Simulation summary

## amorphous Al70Mg25Si5 oxide
r²SCAN results
remark: a learned potential made the glass
static dielectric constant: 8.67

## amorphous Si80Ba20 oxide
r2SCAN with HSE06's shift results
remark: a learned potential made the glass
theoretical Tauc bandgap Eg: 6.37 eV
optical constant n at 633 nm: 1.545

## amorphous Mg27Sn25Zn25Al23 oxide
r²SCAN results
remark: a learned potential made the glass
static dielectric constant: 11.7

## melt-quenched amorphous Hf10.7Zr10La7.3Ti6.6O65.5
r2SCAN with HSE06's shift results
remark: a learned potential made the glass
theoretical Tauc bandgap Eg: 4.56 eV
optical constant n at 633 nm: 2.153

## melt-quenched amorphous silicon-arsenic-tellurium-selenium (17 at.% Si, 6 at.% As, 20 at.% Te and 57 at.% Se)
r2SCAN with HSE06's shift results
remark: a learned potential made the glass
optical constant n at 1550 nm: 2.732

## amorphous Hf53Sc47 oxynitride with 13% N
r2SCAN+rVV10 results
remark: a learned potential made the glass
mass density ρm: 7.122 g/cm^3
elastic modulus: 139 GPa
average cation coordination: 6.00
avg. bond length: 2.114 angstrom
energy of formation ΔEf: -3.49 eV per atom

## melt-quenched amorphous Sn20.9Mg7.2In5.8W2.2O64
r2SCAN+rVV10 results
remark: a learned potential made the glass
mass density ρm: 6.179 g/cm^3
elastic modulus: 118 GPa
average cation coordination: 5.63
avg. bond length: 2.066 angstrom
energy of formation ΔEf: -1.97 eV per atom

## melt-quenched amorphous Hf20.8La11.8Y3.2O64.2
r²SCAN results
remark: a learned potential made the glass
static dielectric constant: 21.0

## amorphous Ge29Sb5Te59Se7
r2SCAN with HSE06's shift results
remark: a learned potential made the glass; this method failed a lab check: Tauc gap, between like materials
theoretical Tauc bandgap Eg: 0.487 eV

## melt-quenched amorphous Ba3.4Te31O65.5
r2SCAN+rVV10 results
remark: a learned potential made the glass
mass density ρm: 5.530 g/cm^3
elastic modulus: 41.6 GPa
average cation coordination: 4.63
avg. bond length: 2.153 angstrom
energy of formation ΔEf: -1.28 eV per atom

## amorphous Ge18Sb18Se64
r2SCAN with HSE06's shift results
remark: a learned potential made the glass; this method failed a lab check: Tauc gap, between like materials
theoretical Tauc bandgap Eg: 1.73 eV

## melt-quenched amorphous Si30.3Mg4.5O65.2
r2SCAN with HSE06's shift results
remark: a learned potential made the glass
theoretical Tauc bandgap Eg: 7.10 eV
optical constant n at 633 nm: 1.483